formula; symmetry; case; method; DFT-RPBE adsorption energy E_ad of molecularly adsorbed H2S [eV]
B2CoFe2; P4/mbm, no. 127; (201) facet; RPBE; -0.25